| compound | space group | case | theory | ΔE vs. the undeformed cell [meV per atom] | uniaxial tensile stress (negative in compression) [GPa] |
|---|---|---|---|---|---|
| Rb4HClBr2 | P2/m | -2% uniaxial strain along [001] | r2SCAN+D4 | 0.672 | -0.286 |